{"compound": "zinc-blende GaSb", "space_group": "F-43m", "system": "(110) surface, 17.6 Å film", "method": "LDA", "theoretical smallest valence-to-conduction band gap at the same k-point [eV]": 0.328, "experiment": "bulk GaSb (zincblende, F-43m): band gap 0.75 eV (300 K, direct)"}
{"compound": "Cr₂O₅ (dichromium pentoxide)", "space_group": "No. 59", "system": "sheet, 1 monolayer", "method": "rev-vdW-DF2", "remark": "doubtful", "average distance from each atom to its closest neighbor [Å]": 1.683, "out-of-plane distance between the outermost atoms [Å]": 4.758, "lattice parameter along the a axis [Å]": 3.561, "b-axis length [Å]": 8.709}
{"compound": "ordered In₀.₅Ga₀.₅N", "space_group": "No. 156", "system": "B replacing Ga (B_Ga), sublattice concentration 1/9", "method": "GGA-PBE", "theoretical energy of the lowest unoccupied state relative to the highest occupied state [eV]": 0.235}
{"compound": "NiSi (nickel monosilicide)", "space_group": "No. 59", "system": "(010) facet, 14.6-Å-thick slab", "method": "r²SCAN", "work function Φ [eV]": 4.91, "experiment": "NiSi (Pnma): work function 4.84 eV"}
{"compound": "GaSc₂AlO₆", "space_group": "No. 146", "method": "GGA-PBE", "conduction-band effective mass [m_0]": 0.61}
{"compound": "ordered Cs₀.₅Rb₀.₅H(11-20) slab", "space_group": "No. 166", "system": "11.0-Å-thick slab", "method": "PBE+D3(BJ)", "theoretical smallest valence-to-conduction band gap at the same k-point [eV]": 2.207}
{"compound": "Si2CGe", "space_group": "Pmn21", "system": "(100) surface, 8.4 Å film", "method": "GGA-PBEsol", "E_vac − E_VBM [eV]": 4.82}
{"compound": "VOCl (vanadium(III) oxychloride)", "space_group": "No. 59", "system": "sheet, 1 monolayer", "method": "PBE+U", "E_vac − E_VBM [eV]": 6.86}
{"compound": "ordered In₀.₂₅Ga₀.₇₅Se", "space_group": "No. 6", "method": "PBE+D3(BJ)", "heat of formation [eV per atom]": -0.52}
{"compound": "FeNi₃", "space_group": "No. 225", "method": "LDA", "magnetic moment per atom [μ_B/atom]": 1.04, "experiment": "FeNi3 (Cu3Au type, Pm-3m): saturation moment per atom 1.2 μB (0 K, ordered state)"}
{"compound": "CaAl₂SnO₆", "space_group": "No. 148", "method": "GGA-PBEsol", "bulk modulus K [GPa]": 121}
{"compound": "Hf₃Se₅Te", "space_group": "No. 8", "system": "sheet, 1 monolayer", "method": "GGA-PBEsol", "remark": "doubtful: the gap is so narrow that the bands may be crossed or inverted", "theoretical bandgap [eV]": 0.09}
{"compound": "M'-type yttrium tantalate(010) slab", "system": "16.6-Å-thick slab", "method": "GGA-PBEsol", "E_vac − E_VBM [eV]": 7.58}
{"compound": "ordered HgS₀.₆Se₀.₄(11-20) slab", "space_group": "No. 160", "system": "6.4-Å-thick slab", "method": "GGA-PBEsol", "E_vac − E_VBM [eV]": 5.61}
{"compound": "CdZnCl4", "space_group": "C2/m", "system": "sheet, 2 layers", "method": "PET-OMat-S+D3(BJ) (machine-learned potential)", "cleavage energy E_cl [J/m^2]": 0.21}
{"compound": "YCI", "space_group": "No. 12", "method": "MACE-MPA-0 (machine-learned potential)", "remark": "doubtful: it includes the strain energy of another functional's geometry", "heat of formation [eV per atom]": -0.98}